Computed values

Q: What does PBEsol give for Yb2RbTlS2Se2 in R3m, rhombohedral (2/2 superlattice)?
A: The density is 6.765 g/cc, the average distance from each atom to its closest neighbor is 2.864 Å, the lattice constant a is 4.037 Å, the length of lattice vector c is 89.51 Å, the mean Tl–neighbor distance (6 nearest neighbors) is 3.123 Å and the mean Rb–neighbor distance (6 nearest neighbors) is 3.327 Å.

Q: What does PBEsol give for antiperovskite ZnCNi3?
A: The volume is 10.3 A^3/atom.

Task: estimate the PBEsol result for Cs2Pb2Br3Cl3 in R-3m, rhombohedral (2/2 superlattice).
Answer: volume 37.8 A^3/atom

Task: estimate the MACE-MPA-0 (machine-learned potential) result for In2AlGaAs4 in Pm, monoclinic (3/3 superlattice).
Answer: volume 26.6 A^3/atom

Q: What does PBE+D3(BJ) give for a two-dimensional (2D) nanosheet of PbTl2GeTe2 (double layer, interlayer rotation 180°, Te at the Tl top site)?
A: The density of states within about 0.2 eV of the Fermi energy is 0.099 states/eV per atom and the adhesion energy between the two layers is 0.382 J m⁻².

Q: What does SCAN give for a two-dimensional (2D) nanosheet of tungsten disulfide (bilayer, one layer rotated by 180°, S directly above S)?
A: The IP is 5.75 eV.

Task: estimate the SevenNet-l3i5+D3(BJ) (machine-learned potential) result for ScGaInN3 in Pc, monoclinic (2/2 superlattice).
Answer: polycrystalline shear modulus in the Voigt-Reuss-Hill approximation 52.52 GPa and modulus of elasticity (Hill average) 141.0 GPa

Task: estimate the optB88-vdW result for CaSrSi in Pnma, orthorhombic (remark: doubtful: it includes the strain energy of another functional's geometry).
Answer: E_form -0.40 eV/atom

Task: estimate the optB88-vdW result for Mo2TeSSe2 in R3m, rhombohedral (1/1 superlattice).
Answer: polycrystalline shear modulus in the Voigt-Reuss-Hill approximation 29.12 GPa, modulus of elasticity (Hill average) 72.52 GPa, stiffness matrix element C11 161.0 GPa, stiffness matrix element C12 42.61 GPa, stiffness matrix element C13 14.74 GPa and stiffness matrix element C33 46.28 GPa

Task: estimate the PBE+D3(BJ) result for a two-dimensional (2D) nanosheet of ZrTiBr2 (parallel bilayer, Br-on-Br stacking).
Answer: lattice constant a 3.338 Å, average distance from each atom to its closest neighbor 2.686 Å, thickness t measured between outermost atomic centres 15.78 Å and vertical separation of the two layer centers 9.710 Å

Q: What does PET-OMAD-S+D3(BJ) (machine-learned potential) give for LiGaSeS in P2/c (2 + 2 superlattice)?
A: The volume is 16.7 A^3/atom.

Task: estimate the PBEsol+D3(BJ) result for a two-dimensional (2D) nanosheet of AsSbSe2Te (double layer, interlayer rotation 180°, Se at the Te top site) (remark: doubtful).
Answer: electron affinity χ 4.85 eV